Calculated properties

We ran AM05 on Mg2ZnO3 [P4/nmm] (uniaxially strained by +3% along [100], zero transverse strain) and found that its strain energy per atom is 7.694 meV per atom and its longitudinal stress in uniaxial tension (+) or compression (−) is 8.140 GPa.